{"formula": "α-cristobalite SiO2(101) with 4.9 single silanols per nm²", "case": "reaction O-Sb(OEt)2* + H → O-Sb(OEt)* + EtOH (ligand's removal by a hydrogen atom; following O-H* + Sb(OEt)3 → O-Sb(OEt)2* + EtOH; the grafted Sb is bonded to one O of the surface), 1.63 nm² cell", "xc": "RPBE//r2SCAN+rVV10", "remark": "not checked against measurements; a lower path may exist", "transition-state energy relative to the adsorbed state [eV]": 0.32, "apparent activation energy (TS relative to the separated reactants) [eV]": 0.39, "activation energy of the reverse reaction starting from the adsorbed products [eV]": 2.04, "overall activation energy, largest rise from any state to a later one, with desorption included [eV]": 0.39}
{"formula": "amorphous indium gallium oxide with an atomic In:Ga ratio of 1:2", "case": "O atom (neighbours Ga at 1.84 Å (which has 4 O), Ga at 1.84 Å (4 O), Ga at 1.89 Å (5 O)), defect-free, quenched sample 3, 1 eV broadening, energy scale calibrated to ZnO's measured peak", "xc": "LAK with a full core hole on r2SCAN geometries", "remark": "not checked against measurements; a learned potential made the glass", "O K-edge absorption intensity at the top of peak 1 of 2 (as a cross section) [Mb]": 1.30, "O K-edge XAS peak cross-section (peak 2 of 2) [Mb]": 0.32}
{"formula": "Si(111), with one OH on each top Si atom", "case": "band of the skeletal bend at Mo bonded to Cl and three O (mixed with the torsion of OH bonded to Si; 2 modes per cell) at the reacting site after the step O-H* + MoO2Cl2 → O-MoO2Cl* + HCl, 1.2 nm² cell", "xc": "PBEsol", "remark": "not checked against measurements; an idealized termination; the product may have lower forms", "infrared intensity per cell for polarization perpendicular to the surface [km/mol]": 17}
{"formula": "clean InP(110)", "case": "surface P atom (bonded to 3 In, and to Si of the adsorbate; 0.4 Å below the adsorbate-free surface's top heavy atom) beside reacted SiHCl3 (split into Cl2HSi (on P) and Cl (on In)), coverage 0.68 per nm²", "xc": "PBEsol ΔSCF on r2SCAN+rVV10 geometries", "remark": "its lab check passed, but had no case like this; other products may be lower", "P 2p3/2 core-level binding energy (CLBE, from the surface's pre-adsorption vacuum level, aligned to one measured peak) [eV]": 134.14, "P 2p3/2 core-level shift with respect to the substrate line [eV]": 0.63}
{"formula": "clean (110) surface of GaP", "case": "neutral Se atom on P's site, 1.25 nm² cell", "xc": "r2SCAN+rVV10", "average Se–host bond length in the topmost atomic layer [angstrom]": 2.48, "avg. Se-host bond length (Se in atomic layer 2) [angstrom]": 2.52, "average bond length between Se in the third atomic layer and its host neighbors [angstrom]": 2.54, "mean Se–host nearest-neighbor distance in the fourth atomic layer [angstrom]": 2.52, "average Se–host bond length for Se in the sixth atomic layer [angstrom]": 2.52}
{"formula": "β-Ga2O3", "case": "complex of a tin dopant on a gallium site and a zinc dopant on a gallium site, charge +1, spin 1/2, on the Ga site with 4 O at a mean 1.84 Å and the Ga site with 6 O at a mean 2.00 Å, about Cs symmetry, nucleus: Ga with 6 O at 1.92 to 2.08 Å, 2.05 Å from the atom with the most spin, mean of 2 alike", "xc": "PBEsol on HSE06 geometries", "CQ(⁶⁹Ga) [MHz]": 10.7, "site spin magnetisation (Voronoi-cell integration) [electrons]": -0.005}
{"formula": "Ir(cyclo[CH2CHCHCHCHCH]) on the Ir(100) surface", "xc": "r2SCAN+rVV10//rev-vdW-DF2", "remark": "the same calculation in rev-vdW-DF2 missed its lab check", "formation energy referenced to solid Ir and gas-phase CH4 and H2 [eV]": 5.29}
{"formula": "chlorinated m-HfO2(-111) with 9.2 Cl/nm²", "case": "ligand transfer Cl* + HCOOH → HCOO* + HCl, which hands HCOO to a top Hf atom (originally bonded to 4 O and 3 Cl), 1.31 nm² cell", "xc": "ωB97M-V//r2SCAN+rVV10", "remark": "not checked against measurements; includes the strain of a crowded layer", "reaction energy ΔE = E(separated products) − E(separated reactants), lowest-energy surface structure found [eV]": -0.50}